When a defect pair of a substitutional Al impurity at the Sc site and an O vacancy (Al_{Sc}–V_{O}) in cubic Sc₂O₃ (Ia3̄) (charge +2, C1 symmetry, atom: the defect's Al, with 5 O as neighbours) is calculated with r2SCAN meta-GGA (remark: the structure may be metastable in r2SCAN), the highest single-atom vibrational wavenumber with all other atoms frozen is 465 cm⁻¹, the Einstein-oscillator wavenumber ν̃_E for one atom vibrating along its second-stiffest axis in an otherwise rigid lattice is 418 cm⁻¹ and the single-atom vibrational frequency in the softest direction with all other atoms frozen is 385 cm⁻¹. We ran r2SCAN meta-GGA on Ru at the coincidence interface of Ir(111) with β-Si3N4(0001) (one solute atom per 1.60 nm², matched at 25:3 surface cells, rotated by 30°, Si3N4 strained by 3.2% and 3.2%) (remark: not checked against measurements; an idealized interface, with no sites tried inside the Si3N4; the fracture surfaces are metastable; includes a transfer of charge that parted faces wouldn't have) and found that its free-surface segregation energy, solute on the Si₃N₄ fracture surface, referenced to a substitutional site in bulk iridium (negative if bound) is 1.73 eV. When bond scission in CH₃OH* to give CH₃* and OH* on Ru(0001) with a pre-existing CO adlayer of density 9.8 nm⁻² (simulation cell of 1.02 nm² in the surface plane) is calculated with rev-vdW-DF2 (remark: this method missed its lab check on clean surfaces' barriers; the barrier may be too high, as the path starts above the reactants' lowest state), the transition-state energy relative to the adsorbed reactant is 2.11 eV, the reverse barrier referenced to the products adsorbed separately is 2.41 eV, the transition-state energy referenced to the vapor-phase reactant is 1.06 eV and the transition-state destabilisation relative to the clean surface, both energies referenced to the gas (positive = less stable) is 0.13 eV. When the reaction H2O(g) → OH* + H* (dissociative adsorption; OH goes to the Al atom and H to the N atom) at two top atoms that face each other across a trough (bare Al and bare N) on clean (101̄0) surface of AlN (1.23 nm² slab cell) is calculated with r2SCAN+rVV10, the d(O-Al) of the new bond, product is 1.75 angstrom and the d(H-N) of the new bond, product is 1.03 angstrom. We ran HSE06//r2SCAN+rVV10 on the removal of one surface atom as GeF(g) on germanium (100)-(2×1) whose dimers each hold one OH and one hydrogen, all OH on the same side of the row, after 1.6 OH per nm² are replaced by fluorine (lateral cell area of 1.28 nm²) (remark: not checked against measurements; an upper bound) and found that its removal energy of the most easily removed site found, with surface species providing any ligands is 4.75 eV. We ran RPBE//rev-vdW-DF2 on AlH(CH₃)₂ adsorbed on Al-terminated RuAl(100) precovered with 2.5 acac per nm² (1.61 nm² cell, acac: acetylacetonate) (remark: the same calculation in rev-vdW-DF2 missed its lab check on clean surfaces) and found that its chemisorption or physisorption energy (negative if bound) is -0.48 eV. When AlH(CH₃) adsorbed on an aluminum-terminated Al₃Ti(110) slab precovered with 10.0 chlorine atoms per nm² (simulation cell of 1.4 nm² in the surface plane) is calculated with rev-vdW-DF2 (remark: the surface itself rearranges; the layer rearranges into a lower form than its reference; an adsorbed state may be short-lived; may include a further rebuilding of the surface), the q_ads (Bader) is 0.85 e, the adsorption-induced work function change is 0.12 eV and the highest harmonic wavenumber of the adsorbate is 3007 cm⁻¹. When gaseous Mg(iPr-amd)2 (name: bis(N,N'-diisopropylacetamidinato)magnesium) is calculated with G0W0@ωB97X-D3(BJ)//ωB97X-D3(BJ) (remark: not checked against measurements), the ionization energy of occupied level 20, counted from the highest, degenerate levels grouped is 19.8 eV, the ionization energy of occupied level 21, counted from the highest, degenerate levels grouped is 22.1 eV, the ionization energy of occupied level 22, counted from the highest, degenerate levels grouped is 23.1 eV, the ionization energy of occupied level 23, counted from the highest, degenerate levels grouped is 23.2 eV, the ionization energy of occupied level 24, counted from the highest, degenerate levels grouped is 24.6 eV and the ionization energy of occupied level 25, counted from the highest, degenerate levels grouped is 26.4 eV. We ran RPBE//rev-vdW-DF2 on RhH(CO)₄ on O-precovered Rh(111) (7.9 O/nm²) (simulation cell of 1.01 nm² in the surface plane) (remark: the same calculation in rev-vdW-DF2 missed its lab check on clean surfaces; a ligand is bound by another atom than usual; the layer rearranges into a higher form than its reference, and a lower one may exist; an adsorbed state may be short-lived; it may split as it lands; a bond is so stretched that an adsorbate may be little more than its pieces; the search may have missed a lower arrangement of the layer; it binds differently on the clean surface) and found that its ΔE_ads relative to the clean surface (positive = weaker adsorption) is 2.39 eV. We ran r2SCAN on r2SCAN+rVV10 geometries on a Ga atom (bonded to 3 Cl, and to Si of the surface) of intact adsorbed GaCl3 on bare NiSi(010), in the setting Pnma, whose b is the shortest axis (coverage 0.89 per nm²) (remark: the thin slab distorts; the surface is metastable, as it has a lower form; partly dissociated, with a bond stretched by over 18%; at best metastable, as a reacted form is lower) and found that its Ga Bader charge (ground state) is 1.03 e, its Bader charge on core-ionised Ga, counting the hole's positive charge is 1.01 e and its Bader electron gain ΔN of the adsorbate in response to core ionization (overestimates the transferred charge) is 0.90. When a defect-free O site near the interface of HfO₂ on the Si(001) substrate (1.2 Å into the amorphous HfO2 from interface 2, the lower (001) face of Si against HfO2, total charge +1, reaction: H in a bond of the channel → H on the interface's O) is calculated with HISS + transition-state theory with a kT/h prefactor (remark: one path at one site in one model; not checked against measurements), the log10 of the reverse-reaction rate per second with zero-point vibrational energy correction, 125 °C is -11.0 and the log10 of the reverse-reaction rate per second with zero-point vibrational energy correction, 400 °C is -1.0. When interstitial carbon near the 4H-SiC(11̄00)/SiO₂ interface (depth 6.2 Å in 4H-SiC (interface 2), coordination 1C+2Si for q = +2, 4Si for q = -2) is calculated with HSE06 hybrid DFT (remark: one site in one model), the spin-only total magnetic moment of the supercell, charge state +1 is 1 Bohr magnetons, the closest-neighbor bond length of the C atom, to another C, charge state +1 is 1.302 angstrom, the atomic charge of C in the intrinsic atomic orbital basis, charge state +1 is -0.40 e and the largest local magnetic moment by Hirshfeld analysis, on C, charge state +1 is 0.35 Bohr magnetons.